Formula, Space group, System, experiment, Method, Remark, Result
cubic TiC, -, -, "bulk modulus = 242.2 GPa (NaCl structure, from elastic constants)", revPBE, -, bulk modulus 243 GPa
cubic perovskite MgTiO₃, -, -, "MgTiO3 (geikielite, R-3): band gap = 3.7 eV", PBE0, -, calculated smallest direct gap 4.425 eV
PtIrSi2, P21/m, -, -, LDA, -, calculated band gap 0.0 eV
Al1 Ga1 N1 P1, No. 156, -, -, PET-OMAD-S (machine-learned potential), -, elastic constant C44 45.31 GPa; Poisson's ratio (Hill average) 0.307; Vickers hardness (empirical estimate) 7.341 GPa; longitudinal speed of sound in a polycrystal 6.766 km/s; transverse speed of sound in a polycrystal 3.572 km/s; elastic Debye temperature 477.5 K
Hf, No. 191, -, -, PBE, -, density of states within about 0.2 eV of the Fermi level 0.816 states/eV per atom; mean Fermi velocity 3.312 10⁵ m/s
Al1 B1 N2, No. 160, -, -, PBE, doubtful, hole mass (harmonic mean over directions) 0.684 m_e
O8 Si2 Sn1 Ti1, No. 65, -, -, PBE, -, formation energy -2.3 eV/atom
CsGeCl3, Pm-3m, on the lattice of CsGeBr3, -, PBEsol, -, calculated band gap 1.3 eV
O3 P4 S3, No. 5, -, -, MACE-MPA-0+D3(BJ) (machine-learned potential), -, shear modulus (Hill average) 9.48 GPa; Young's modulus (Hill average) 24.76 GPa; Poisson's ratio (Hill average) 0.306
Cd1 Ge1 O6 Sn1 Zn1, No. 146, -, -, PBEsol, -, electron effective mass 0.19 m_e
Ba1 F4 Sr1, No. 123, -, -, PET-MAD-S 1.6 (machine-learned potential), -, elastic constant C44 32.20 GPa; Poisson's ratio (Hill average) 0.289; longitudinal speed of sound in a polycrystal 4.840 km/s; transverse speed of sound in a polycrystal 2.636 km/s; elastic Debye temperature 334.3 K
Ag2 Ba1 Sb4 Ti1, No. 99, -, -, PBEsol, -, formation energy -0.3 eV/atom